| Compound | Case | Theory | Remark | Result |
|---|---|---|---|---|
| reaction Ru(cyclo[C(C(CH3)2)CHCHC(CH3)CHCH])(chd)* → Ru(chd)* + cyclo[C(C(CH3)2)CHCHC(CH3)CHCH]* on Ru(10-11) | chd: 1,3-cyclohexadiene | rev-vdW-DF2 | close to its periodic image, so may depend on the cell's size | d(Ru–C) at the transition state for the bond being cleaved 3.10 Å; rigid-slab imaginary frequency at the first-order saddle point, given as a positive number 90 cm-1; net atomic Bader charges summed over the adsorbate in the transition state -0.44 e; ZPE difference between transition state and initial state 0.13 eV |
| CoCp(CO)2 adsorbed on Mo(110), with half a layer of O in threefold hollows (2×1) | adsorbed as the whole molecule, 0.89 per square nanometre | rev-vdW-DF2 | not checked against measurements | energy of adsorption, negative when adsorption is favorable -1.61 eV |
| reaction Ta(CH3)Br4* + H* → TaBr4* + CH4* on Al3Ta(110) | - | non-spin-polarized r2SCAN+rVV10//rev-vdW-DF2 in VASP | the same calculation in rev-vdW-DF2 missed its lab check; these minima needn't be the lowest | activation barrier of the forward step, referenced to the local minimum just before the saddle point 0.701 eV; transition-state energy relative to the local minimum just after it on the reaction path 1.928 eV |
| the aqueous conversion of [Ta(SO3)(OH)3(H2O)] (distorted octahedral, singlet, ligand bound by 2 O) to [Ta(SO3)(OH)3(H2O)2] (octahedral, singlet, ligand bound by 1 O) | balanced by liquid water; ligand, in any protonation state: sulfite | r2SCAN-D4/SMD//B3LYP-D4 with no outer waters | not checked against measurements | standard Gibbs energy change at 25 °C 13.3 kJ mol⁻¹ |
| the gas-phase ion-pair formation e⁻ + YCl2I → YCl2⁺ + I⁻ + e⁻ | - | B2GP-PLYP-D3(BJ)//ωB97X-D3(BJ) | not checked against measurements | thermochemical onset at 0 K 7.59 eV |
| the reaction cyclo[C(CH2CH3)(SiH2)CHCHCHCH]* → (EtCp)* + SiH2* on Ni/Si-terminated NiSi(111) | - | harmonic transition-state theory on optB88-vdW//rev-vdW-DF2 | the same calculation in rev-vdW-DF2 missed its lab check on barriers; a lower path, on which other bonds change too, may exist | log10 kf(200 °C) in s⁻¹ 5.3; log10 kf(300 °C) in s⁻¹ 7.0; log10 kf(400 °C) in s⁻¹ 8.1; log₁₀(k_−1/s⁻¹), reverse step, per site with θ = 1 for each reacting adsorbate, T = 300 °C -0.9 |
| α-cristobalite SiO2 cut along the (101) plane and hydroxylated to 4.9 Q³ Si–OH groups per nm² | etch step (*O)SiF3 + H2(g) → *OH + SiHF3(g) (H2 breaking the last Si-O back bond; once the site has reacted with 2 HF), cell area 1.63 nm² | RPBE//r2SCAN+rVV10 | r2SCAN+rVV10 missed its lab check on barriers | activation energy Ea with respect to the adsorbed reactant state 2.67 eV; ETS (relative to separated reactants) 2.77 eV; E(TS) − E(adsorbed products) 1.89 eV; overall energy barrier (largest increase from any state to a subsequent one, including desorption) 2.77 eV |
| an isolated pair of neutral Rb and Re atoms | lowest electronic state found, relative to the separate atoms | scalar-relativistic LDA | not checked against measurements | interaction energy at a separation of 0.35 Å 9398.7 eV; interaction energy at a separation of 0.4 Å 6449.2 eV; interaction energy at a separation of 0.45 Å 4546.1 eV; interaction energy at a separation of 0.5 Å 3234.4 eV; interaction energy at a separation of 0.6 Å 1695.2 eV; interaction energy at a separation of 0.7 Å 961.8 eV |
| bond scission in adsorbed SiH2 yielding SiH* + H* on the Si/Ti-terminated (131) plane of the C54 polymorph of TiSi2 (Miller indices for a < b < c) | - | harmonic transition-state theory on rev-vdW-DF2 | this method missed its lab check on barriers | log10 kf(200 °C) in s⁻¹ 10.5; log10 kf(300 °C) in s⁻¹ 11.0; log10 kf(400 °C) in s⁻¹ 11.4; log₁₀(k_−1/s⁻¹), reverse step, per site with θ = 1 for each reacting adsorbate, T = 300 °C 10.8 |
| wurtzite AlN co-doped with Zn (8.33% of cation sites) and Si (8.33% of cation sites) | zero stress, one Al40Zn4Si4N48 special quasirandom structure (SQS) | r2SCAN+rVV10 | - | volume per cation 20.77 Å³; c/a lattice parameter ratio 1.609; mean dimensionless internal parameter, u 0.3806 |
| atomic Cl adsorbed on Al-terminated RuAl(100) | - | RPBE//rev-vdW-DF2 | the same calculation in rev-vdW-DF2 missed its lab check on binding energies | harmonic Gibbs free energy of adsorption at 10 Pa and 200 °C -2.96 eV; harmonic Gibbs free energy of adsorption at 10 Pa and 300 °C -2.76 eV; harmonic Gibbs free energy of adsorption at 10 Pa and 400 °C -2.57 eV |
| hydrogen-passivated Si0.5Ge0.5(100)-2×1 surface (one H on each dimer atom) | surface Si atom (bonded to H, Si and Ge, and to C of the adsorbate; level with the adsorbate-free surface's top heavy atom) beside reacted CF2 (inserted into a surface Ge-Si bond), coverage 0.82 × 10¹⁴ cm⁻² | r2SCAN ΔSCF on r2SCAN+rVV10 geometries | one random arrangement of the alloy; other products may be lower | binding energy Eb of the silicon 2p3/2 level with respect to the vacuum level of the surface without adsorbates (calibrated to one measured line) 104.36 eV; Si 2p3/2 binding energy shift relative to the substrate peak 0.41 eV; initial-state contribution to the Si 2p3/2 core-level shift relative to the substrate peak -0.08 eV; relaxation contribution to the Si 2p3/2 chemical shift with respect to the substrate peak 0.49 eV |
| a-In–Ga–Zn–O with cation ratio In:Ga:Zn = 4:2:3 | Zn atom (bonded to 3 O and 1 H; to 4 O without the defect; 1.82 Å from the defect) at an O vacancy holding one H (charge +1; as H on metal; the missing O was bonded to 2 In and 2 Zn; nearest metals Zn at 1.8 Å, Zn at 1.9 Å, In at 2.0 Å, In at 2.6 Å and In at 3.7 Å) | HSE06 on r2SCAN geometries | such values missed their lab check; a learned potential made the glass | electric quadrupole interaction constant C_Q(⁶⁷Zn) 21.7 MHz |
| nitrided SiO2 on Si0.75Ge0.25(110) strained to Si | mean line of the regular Si atoms inside the amorphous SiO2 in a stack | r2SCAN ΔSCF on HSE06 geometries | one small model of the interface; includes this model's interface dipole | energy separation between the Si 2p core level and the Si0.75Ge0.25 VBM, after calibration to one experimental XPS peak 103.54 eV |
| amorphous In-Ga-Zn oxide (In:Ga:Zn = 3:1:2) | hydroxyl's H at an O vacancy holding two H (charge +2) | HSE06 on r2SCAN geometries | such values missed their lab check, which had only other elements; a learned potential made the glass; some sites include a lasting rearrangement of the glass | avg. absolute ²H QCC (C_Q, 5 sites) 0.227 MHz; minimum magnitude of the ²H quadrupolar coupling constant C_Q over 5 sites 0.140 MHz; upper end of the range of ²H C_Q magnitudes at 5 sites 0.306 MHz; ²H C_Q magnitude std. dev. (1σ, 5 sites) 0.067 MHz |
| Cu substituting for Co at the coincidence interface of Si-terminated CoSi2(111) with N-terminated WC-type TaN(0001) | solute substitution for Co at a distance of 1.9 Å from the interface plane, one solute per 0.86 nm², 7:12 surface-cell coincidence, 10.9° rotation, strain on TaN -2.2% and -2.2% | DFT-r2SCAN | not checked against measurements; an idealized interface, with no sites tried inside the TaN; a lower structure may exist; the clean interface may be only metastable | E_seg vs. substitutional solute in bulk CoSi2 (E_seg < 0: segregation favored) -0.12 eV |
| anatase-phase TiO2 with 2 Al substituted for Ti and 2 H inserted interstitially in a cell of 8 formula units | minimum-energy configuration among those examined, symmetry P21, at zero applied stress, ideal anatase axes ordered a ≤ b | r2SCAN+rVV10 | this method missed its lab check | soft phonon frequency for polarization along a 267 cm-1; frequency of the soft mode polarized along b 267 cm-1; polar soft-mode frequency ωSM along c 322 cm-1; soft-mode fraction of the ionic dielectric constant along a 0.15; soft-mode fraction of the ionic dielectric constant along b 0.15; proportion of the ionic dielectric response along c arising from the soft phonon 0.32 |
| fluorinated m-HfO2(-111) (18.3 F/nm²) with adsorbed O3 | adsorbed as the whole molecule, 0.76 per square nanometre | r2SCAN+rVV10 | the surface is metastable, as it has a lower form | surface distortion energy 0.17 eV; adsorbate deformation energy 0.01 eV; interaction energy (E_int) of the distorted fragments, adsorbate and surface -0.70 eV; non-local van der Waals contribution to the adsorption energy -0.23 eV; ΔZPE of adsorption 0.05 eV; top harmonic vibrational wavenumber of the adsorbate 1268 cm-1 |
| Sb-substituted 3C-SiC (F-43m, 0.926% of the Si sublattice, dopant concentration 4.5×10²⁰ cm⁻³) | periodic charge-neutral doping, pristine r2SCAN lattice constants, SOC not included | TASK on r2SCAN geometries | not checked against measurements | host-core-aligned shift of the valence band maximum (VBM) with doping -0.019 eV; remaining spectral weight at the top of the valence band 99 %; fraction of the valence band edge state on antimony 0.3 %; shift of the conduction band minimum on doping, referenced to the host atomic cores -0.040 eV; spectral weight retained by the conduction band edge 100 %; CBM weight on Sb 3.0 % |
| perovskite-type SrTiO3 in which lanthanum replaces 1 of the strontium atoms and aluminum replaces 1 of the titanium atoms in 4 formula units | lowest-energy configuration found, (001) film under -3% biaxial strain, space group P2 | r2SCAN+rVV10 | not checked against measurements; for one orientation of the dopants | mean distance between strontium and its coordinating neighbours 2.662 Å; length of the shortest bond to any strontium atom 2.555 Å; CN_eff(Sr) 10.8; maximum Sr displacement from the ideal position 0.10 Å; mean distance between lanthanum and its coordinating neighbours 2.624 Å; length of the shortest bond to any lanthanum atom 2.509 Å |
| reaction Cu(hfac)2* → Cu(CF3C(O)CC(CF3)O)(hfac)* + H* on Al-terminated θ-CuAl2(001) precovered with 3.8 CH3 per nm² | 1.83 nm² cell, hfac: hexafluoroacetylacetonate | rev-vdW-DF2 | this method missed its lab check on clean surfaces' barriers; the surface itself rearranges; the search may have missed a lower arrangement of the layer | ETS relative to the gas-phase reactant -3.20 eV |
| a-Al2O3 with an OH site density of 7.2 sites/nm² | reaction O-H* + MoCl5 → O-MoCl4* + HCl at a full inhibitor layer of butylphosphonic acid (bound by BuPO3H2 + OH* → PC4H10O3* + H2O; 5.4 per nm²), less one molecule per cell,, surface cell area 1.11 nm² | rev-vdW-DF2//r2SCAN+rVV10 | not checked against measurements; from a constrained structure, not a true saddle; one patch of a glass that a learned potential made; the reference layer relaxed to a lower form; the slab has a lower form; the true top may be higher | apparent activation energy relative to the separated reactants 1.49 eV; reaction barrier from the adsorbed state 2.70 eV; ETS(inhibited) − ETS(uninhibited), each at its best site 2.50 eV |
| the second intermediate in the aqueous cleavage of the Si-Si bond of SiHF-Si on an edge of a ten-atom cage cut from silicon and capped with H, as on a (100) face (a cluster model of silicon) by F⁻ | 3 further explicit waters, etchant at 1 mol/L, associative path; at this point: with the bond broken and a new group on the center | ωB97M-V/SMD//B3LYP-D4 | - | Wiberg bond index of the Si–Si bond to the leaving group 0.04; IAO partial charge of the central Si 1.32 e; net atomic charge of the leaving Si from IAO population analysis -0.37 e |
| gaseous Sb(SiH3)3⁻ | doublet, anion of: tris(silyl)antimony | ωB97X-D3(BJ) | - | Hirshfeld partial charge on antimony -0.23 e; least positive Hirshfeld charge on one silyl ligand -0.40 e; most positive Hirshfeld charge on one silyl ligand -0.18 e; Hirshfeld spin on Sb 0.38; lowest Hirshfeld spin population on one silyl ligand 0.06; highest Hirshfeld spin population on one silyl ligand 0.51 |